Computed values

| crystal | symmetry | system | theory | lowest optical phonon at the zone centre (negative if imaginary) [cm⁻¹] |
|---|---|---|---|---|
| triclinic C5H7N11O6 | P-1, triclinic | at 0.5 GPa | rVV10 | 36.78 |